Computed values

* a Si vacancy near the interface of SiO2 on Si(110), 1.0 Å into the Si from interface 1, at a site bonded to 1 O + 3 Si: TASK (remark: one site in one model; includes a wider rearrangement of the stack; not converged with the cell's size; the same calculation in HSE06 missed its lab check) U_eff (q = +1) 0.29 eV
* interstitial O segregated to the RuAl(110)/TiN(111) interface with N termination of the TiN, one solute atom per 1.64 nm², matched at 13:21 surface cells, rotated by 11.3°, TiN strained by 1.7% and -1.2%: DFT (PBEsol) (remark: the same calculation in r2SCAN missed its lab check; an idealized interface, with no sites tried inside the TiN) change in Griffith work of interfacial separation per solute atom (Rice-Wang, negative if embrittling), solute on the TiN fracture surface 1.14 eV
* Si, defect pair of Se at a substitutional site and Sn at a substitutional site, charge 0, atom: Se with 3 Si at 2.53 Å and 1 Sn at 2.70 Å, part of the defect: r2SCAN ΔSCF (remark: such values missed their lab check, which had only other elements; one k-point can split like atoms by about 0.3 eV; less sure, as charge may have moved towards the hole) Se 3d BE shift referenced to the selenium-on-silicon defect with charge 0 -0.14 eV, core-hole screening contribution to the Se 3d binding-energy shift with respect to substitutional Se_Si with charge 0 -0.01 eV
* m-HfO2 (111) slab in vacuum (P21/c, 5 cation layers), with 1 × (O replaced by 2 Cl) on each face per 49 Å² cell: r2SCAN+rVV10 (remark: not checked against measurements) interlayer relaxation between cation layers 1 and 2 relative to the bulk (numbered from the surface, averaged over both faces) 0.1 %, interlayer relaxation between cation layers 2 and 3 relative to the bulk (numbered from the surface, averaged over both faces) -0.1 %